Computed values

compound & system & functional & remark & result \\
\hline
reaction Mo(CH2CHCH2)Cp(CO)2* → Mo(CH2CCH2)Cp(CO)2* + H* on Mo(321) precovered with 1.8 CH2CHCH2 per nm² & periodic surface cell of 1.67 square nanometres & harmonic transition-state theory on optB88-vdW//rev-vdW-DF2 & the same calculation in rev-vdW-DF2 missed its lab check on clean surfaces' barriers; the layer rearranges into a higher form than its reference, and a lower one may exist; the search may have missed a lower arrangement of the layer; may be too fast, as any rise to the separated fragments isn't counted & log10 of the unblocked reaction probability per gas-surface encounter at 300 °C (no blocking by the layer) 0.0 \\
Rh(Me-amd)(CO)$_2$(ads) → Rh(CH$_3$NC(CH$_3$)NCH$_2$)(CO)$_2$(ads) + H(ads) on the Rh(111) surface precovered with 10.2 O atoms per nm² & 1.57 nm² cell, Me-amd: N,N'-dimethylacetamidinate & harmonic transition-state theory on RPBE//rev-vdW-DF2 & any barrier to entering the layer is left out; may be too fast, as any rise to the separated fragments isn't counted & log10 of the unblocked reaction probability per gas-surface encounter at 300 °C (no blocking by the layer) -18.3 \\
the reaction IrCp(CO)2* → Ir(cyclo[CCHCHCHCH])(CO)2* + H* on Ir(100) & - & harmonic transition-state theory on rev-vdW-DF2 & this method missed its lab check on barriers; it probably has a faster way to split & log10 of the reaction probability per incident gas molecule at 300 °C 0.0 \\
the reaction (CH3)2NNH2* → N(CH3)2* + NH2* on Ru(0001) precovered with 1.9 (MeCp) per nm² & 1.59 nm² cell & harmonic transition-state theory on rev-vdW-DF2 & this method missed its lab check on clean surfaces' barriers; any barrier to entering the layer is left out; may be too fast, as any rise to the separated fragments isn't counted & log10 of the unblocked reaction probability per gas-surface encounter at 300 °C (no blocking by the layer) 0.0 \\
elementary reaction SiH$_3$CH$_3$* → SiH$_2$CH$_3$* + H* on the Si-terminated (111) surface of C54-phase TiSi$_2$ at a preadsorbed F coverage of 15.4 nm⁻² & periodic surface cell of 1.36 square nanometres & harmonic transition-state theory on rev-vdW-DF2 & this method missed its lab check on clean surfaces' barriers; the layer has a lower arrangement that the search missed; the surface itself rearranges; counts from the reactant's rearranged layer; the top may be too high, as its layer is in a higher form than the reactant's; may include a further rebuilding of the surface & log10 of the unblocked reaction probability per gas-surface encounter at 300 °C (no blocking by the layer) -19.8 \\
reaction Ni(dmap)2* → Ni(CH3N(CH3)CH2C(CH3)O)(dmap)* + H* on Ni/Si-terminated NiSi(111) precovered with 2.6 N(CH3)2 per nm² & 1.54 nm² cell, dmap: 1-dimethylamino-2-propoxide & harmonic transition-state theory on RPBE//rev-vdW-DF2 & the layer rearranges into a higher form than its reference, and a lower one may exist; a lower path, on which other bonds change too, may exist; any barrier to entering the layer is left out; may be too fast, as any rise to the separated fragments isn't counted & log10 of the unblocked reaction probability per gas-surface encounter at 300 °C (no blocking by the layer) -29.9 \\